At the r2SCAN+rVV10 level, BaMnSe3 in C2/c shows a mass density of 5.67 g/cc, a decomposition energy (negative if stable) of 26 meV/atom and an atomisation energy per atom of 4.11 eV/atom.
According to r2SCAN+U+rVV10, bunsenite (NiO) has a mass density of 6.84 g/cc and a decomposition energy (negative if stable) of -96 meV/atom. Experiment gives it a density of 6.67 g/cm³ (cubic, 298 K).
At the r²SCAN level, Ba2NbO3N in Cmcm shows a mass density of 6.23 g/cc, a decomposition energy (negative if stable) of -41 meV/atom and an atomisation energy per atom of 6.06 eV/atom.
According to r2SCAN+U, V2Bi5O12 in C2 has a mass density of 8.26 g/cc and a decomposition energy (negative if stable) of 79 meV/atom.
According to r²SCAN, RuBa3O6 in R-3 has a mass density of 5.57 g/cc, a decomposition energy (negative if stable) of 103 meV/atom, an atomisation energy per atom of 5.16 eV/atom and an electronic DOS g(EF) of 0.61 per eV per atom.
At the GGA-PBEsol level, β-MnO2 shows a mass density of 5.34 g/cc and a decomposition energy (negative if stable) of -82 meV/atom. Experiment gives MnO2 (P42/mnm) a density of 5 g/cm³ (pyrolusite).
According to r2SCAN+U, BiCu7O12 in Im-3 has a mass density of 7.27 g/cc and a decomposition energy (negative if stable) of 115 meV/atom.
According to r²SCAN, SrLiN in P42/mmc has a mass density of 3.34 g/cc, a decomposition energy (negative if stable) of -15 meV/atom and an atomisation energy per atom of 3.33 eV/atom.
According to GGA-PBEsol, Fe2Co3Al in P-3m1 has a mass density of 7.85 g/cc, a decomposition energy (negative if stable) of 8 meV/atom and an electronic DOS g(EF) of 0.40 per eV per atom.
At the r²SCAN level, AlNaPH in P63mc shows a mass density of 1.96 g/cc, a decomposition energy (negative if stable) of -69 meV/atom and an atomisation energy per atom of 3.19 eV/atom.
According to r²SCAN, Fe3Ir in P-6m2 has a mass density of 11.57 g/cc, a decomposition energy (negative if stable) of 218 meV/atom, an atomisation energy per atom of 5.23 eV/atom and an electronic DOS g(EF) of 1.07 per eV per atom.
According to r²SCAN, CaGe(BO3)2 in R-3 has a mass density of 3.82 g/cc, a decomposition energy (negative if stable) of 6 meV/atom and an atomisation energy per atom of 6.14 eV/atom.